YScPtAu in P4mm
functional: DFT-r2SCAN
permittivity at 633 nm (ε1): -3.8
permittivity at 633 nm (ε2): 6.7

Pd2PtSe6 in C2/m
functional: r2SCAN+rVV10
permittivity at 633 nm (ε1): 6.8
permittivity at 633 nm (ε2): 24

Er4Sb3 in I-43d
functional: r2SCAN+rVV10
permittivity at 633 nm (ε1): 2.6
permittivity at 633 nm (ε2): 12

Sc2AgZn6 in P6/mmm
functional: DFT-r2SCAN
permittivity at 633 nm (ε1): -5.9
permittivity at 633 nm (ε2): 17

Dy3Os in Pnma
functional: DFT-r2SCAN
permittivity at 633 nm (ε1): 3.5
permittivity at 633 nm (ε2): 21

In2SnBi3 in P21/m
functional: r2SCAN+rVV10
permittivity at 633 nm (ε1): -35
permittivity at 633 nm (ε2): 23

Sr2Ni4ZnSb3 in P-4m2
functional: DFT-r2SCAN
permittivity at 633 nm (ε1): -4.9
permittivity at 633 nm (ε2): 13

BaLa in P4/nmm
functional: DFT-r2SCAN
permittivity at 633 nm (ε1): -7.2
permittivity at 633 nm (ε2): 14

CuAu2ZnGa in P21/m
functional: DFT-r2SCAN
permittivity at 633 nm (ε1): -18
permittivity at 633 nm (ε2): 21

Y3ZnAl2 in P4/mmm
functional: DFT-r2SCAN
permittivity at 633 nm (ε1): 1.3
permittivity at 633 nm (ε2): 29

Sc2TiB6 in P6/mmm
functional: DFT-r2SCAN
permittivity at 633 nm (ε1): 12
permittivity at 633 nm (ε2): 12

GdCdSn2 in P4/mmm
functional: DFT-r2SCAN
permittivity at 633 nm (ε1): -9.3
permittivity at 633 nm (ε2): 17

EuPd3Al2 in P6/mmm
functional: DFT-r2SCAN
permittivity at 633 nm (ε1): -13
permittivity at 633 nm (ε2): 14

YbB2O4 in Pbcn
functional: DFT-r2SCAN
permittivity at 633 nm (ε1): 2.4
permittivity at 633 nm (ε2): 1.7

TiVC2 in P63/mmc
functional: DFT-r2SCAN
permittivity at 633 nm (ε1): 0.66
permittivity at 633 nm (ε2): 27

Ba2Mg3ZnGe4 in P-4m2
functional: DFT-r2SCAN
permittivity at 633 nm (ε1): 11
permittivity at 633 nm (ε2): 13

Dy3Ir3Ga8 in Immm
functional: DFT-r2SCAN
permittivity at 633 nm (ε1): 6.7
permittivity at 633 nm (ε2): 20

Sc4NiAu2Zn in R-3m
functional: DFT-r2SCAN
permittivity at 633 nm (ε1): 0.08
permittivity at 633 nm (ε2): 9.6

Mn2AlO6 in P-31m
functional: r2SCAN+U
permittivity at 633 nm (ε1): 5.1
permittivity at 633 nm (ε2): 1.3

SrPd4As2 in Cmmm
functional: DFT-r2SCAN
permittivity at 633 nm (ε1): -1.1
permittivity at 633 nm (ε2): 13

CaPd6Bi4 in P-6m2
functional: DFT-r2SCAN
permittivity at 633 nm (ε1): -5.4
permittivity at 633 nm (ε2): 12

La2TlGe2 in P4/mbm
functional: DFT-r2SCAN
permittivity at 633 nm (ε1): 1.6
permittivity at 633 nm (ε2): 22

Sc3AuZn8 in R3m
functional: DFT-r2SCAN
permittivity at 633 nm (ε1): -7.7
permittivity at 633 nm (ε2): 20

Ta2Pd5Pt5 in C2/m
functional: DFT-r2SCAN
permittivity at 633 nm (ε1): 1.3
permittivity at 633 nm (ε2): 34

Y8CuTe4Se3 in R-3m
functional: r2SCAN+rVV10
permittivity at 633 nm (ε1): -0.26
permittivity at 633 nm (ε2): 5.3

Ti2TaSi2 in P4/mbm
functional: DFT-r2SCAN
permittivity at 633 nm (ε1): 2.3
permittivity at 633 nm (ε2): 18

RhCu2Zn5 in I4/mmm
functional: DFT-r2SCAN
permittivity at 633 nm (ε1): -13
permittivity at 633 nm (ε2): 12

La4PdPtI2 in P2/m
functional: r2SCAN+rVV10
permittivity at 633 nm (ε1): 0.58
permittivity at 633 nm (ε2): 7.4

Sr2PdPt3As4 in P-4m2
functional: DFT-r2SCAN
permittivity at 633 nm (ε1): -6.2
permittivity at 633 nm (ε2): 9.5

InCrSeF2 in P4/mmm
functional: DFT-r2SCAN
permittivity at 633 nm (ε1): -2.2
permittivity at 633 nm (ε2): 1.8

La2Pd2Cu in Immm
functional: DFT-r2SCAN
permittivity at 633 nm (ε1): -4.1
permittivity at 633 nm (ε2): 15

Ba2Rh2Sn3 in C2/m
functional: DFT-r2SCAN
permittivity at 633 nm (ε1): 2.5
permittivity at 633 nm (ε2): 15